First-principles data

| formula | symmetry | system | theory | remark | result |
|---|---|---|---|---|---|
| tetragonal CuZr₈ | I4/mmm | - | vdW-DF3-opt1 | - | density of states within about 0.2 eV of the Fermi level 1.341 states/eV per atom |
| Pd3S | Cmcm | (100) surface, 7.3 Å film | HSE06 hybrid DFT | doubtful: it includes the strain energy of another functional's geometry | surface energy 1.18 J/m2 |